Calculated properties

germanium at the [1$\bar{1}$0] tilt Σ3 (112) symmetric coincidence-site-lattice grain boundary in BCC W, A = 0.74 nm² per solute; r²SCAN (remark: only its sign was checked against measurements); Rice-Wang embrittlement energy per solute atom, signed negative for embrittlers and positive for cohesion enhancers, solute at its lowest-energy site on either fracture surface: -2.35 eV; change in the Griffith work of interfacial separation due to the solute (most stable site on either fracture surface): -0.51 J/m^2
Zr at the metal/ceramic-type coincidence boundary joining Ir(111) to the Si-terminated (111) face of 3C-SiC, one solute atom per 0.77 nm², with SiC strained 1.9% and 1.9% to fit a 4:3 surface-cell match at 30° rotation; r²SCAN (remark: this method missed its lab check; an idealized interface, with no sites tried inside the SiC; the conductor would break within itself first; includes a transfer of charge that parted faces wouldn't have); effect of solute on work of separation, per solute atom, Rice-Wang (positive = cohesion-enhancing, negative = embrittling), SiC-side fracture surface carrying the solute: 3.01 eV; change in work of separation per unit area, solute on the SiC fracture surface: 0.63 J/m^2
Cl at the (21-31) twin boundary in hcp Ru, one solute atom per 0.93 nm²; GGA-PBEsol (remark: only its sign in r2SCAN was checked against measurements); Rice-Wang embrittlement energy per solute atom, signed negative for embrittlers and positive for cohesion enhancers, solute at its lowest-energy site on either fracture surface: -4.15 eV
Au segregated to the coincidence interface between Mo(110) and Ru(0001), interfacial solute density of one atom per 1.05 nm², 15:16 surface cells in coincidence at 24.7°, ruthenium layer strained by 3% and 0.9%; RPBE (remark: the same calculation in r2SCAN missed its lab check; an idealized interface, with no sites tried inside the Ru); Rice-Wang change in work of separation per solute atom, solute on the Ru fracture surface (negative if embrittling): -0.91 eV
Ti substituting for Sc at the coincidence interface of Al3Sc(111) with Ti(0001), interfacial solute density of one atom per 0.87 nm², 1:4 surface cells in coincidence at 0°, titanium layer strained by -1.6% and -1.6%; RPBE (remark: the same calculation in r2SCAN missed its lab check; an idealized interface, with no sites tried inside the Ti; the conductor would break within itself first); effect of solute on work of separation, per solute atom, Rice-Wang (positive = cohesion-enhancing, negative = embrittling), Al$_{3}$Sc-side fracture surface carrying the solute: 0.12 eV
Mg substituting for Ti at the (131) twin boundary in C54 TiSi2, one solute atom per 0.73 nm², with a the shortest axis and c the longest; r²SCAN (remark: not checked against measurements; may depend strongly on the coverage); Rice-Wang change in work of separation per solute atom, solute left in its as-cleaved position (negative if embrittling): -0.63 eV; change in the Griffith work of interfacial separation due to the solute (solute left at the site where cleavage finds it): -0.14 J/m^2; FS segregation energy of the solute from a substitutional site in bulk TiSi$_{2}$, solute remaining at the site exposed by cleavage (negative = bound): -1.13 eV
Mn replacing Ni at the coincidence heterointerface of NiAl(110) and the Ta-terminated (0001) face of WC-prototype TaN, one solute atom per 1.51 nm², with TaN strained 1.5% and -0.6% to fit a 13:20 surface-cell match at 16.1° rotation; RPBE (remark: the same calculation in r2SCAN missed its lab check; an idealized interface, with no sites tried inside the TaN; the conductor would break within itself first); effect of solute on work of separation, per solute atom, Rice-Wang (positive = cohesion-enhancing, negative = embrittling), TaN-side fracture surface carrying the solute: 0.57 eV
arsenic at the Σ3 (110) twist boundary in body-centered cubic molybdenum, A = 0.84 nm² per solute; r²SCAN (remark: only its sign was checked against measurements); Rice-Wang change in work of separation per solute atom, solute left in its as-cleaved position (negative if embrittling): -1.95 eV; change in the Griffith work of interfacial separation due to the solute (solute left at the site where cleavage finds it): -0.37 J/m^2
Al$_{3}$Sc(111) / TaN(0001) (WC type, N-terminated) coincidence interface containing interstitial F, one solute atom per 0.87 nm², with TaN strained -1.6% and -1.6% to fit a 1:4 surface-cell match at 0° rotation; r²SCAN (remark: this method missed its lab check; an idealized interface, with no sites tried inside the TaN; the fracture surfaces are metastable; the conductor would break within itself first); effect of solute on work of separation, per solute atom, Rice-Wang (positive = cohesion-enhancing, negative = embrittling), TaN-side fracture surface carrying the solute: -2.31 eV; change in work of separation per unit area, solute on the TaN fracture surface: -0.43 J/m^2
Zr at the Ir/TaN coincidence phase boundary, (111) plane of Ir against the Ta-terminated (0001) plane of WC-type TaN, one solute atom per 1.02 nm², with TaN strained 2.7% and 2.7% to fit a 16:13 surface-cell match at 13.9° rotation; RPBE (remark: the same calculation in r2SCAN missed its lab check; an idealized interface, with no sites tried inside the TaN; the conductor would break within itself first); effect of solute on work of separation, per solute atom, Rice-Wang (positive = cohesion-enhancing, negative = embrittling), TaN-side fracture surface carrying the solute: 1.89 eV
Mo_Co at the Si-terminated CoSi$_{2}$(111)/Ru(0001) coincidence interface, interfacial solute density of one atom per 0.86 nm², 7:13 surface cells in coincidence at 5.2°, ruthenium layer strained by 2% and 2%; RPBE (remark: the same calculation in r2SCAN missed its lab check; an idealized interface, with no sites tried inside the Ru; the conductor would break within itself first); Rice-Wang change in work of separation per solute atom, solute on the Ru fracture surface (negative if embrittling): 2.00 eV
Nb at the Σ11 (113)[1-10] symmetric tilt grain boundary in fcc Cu, one solute atom per 0.85 nm²; RPBE (remark: only its sign in r2SCAN was checked against measurements); Rice-Wang change in work of separation per solute atom, solute left in its as-cleaved position (negative if embrittling): 1.08 eV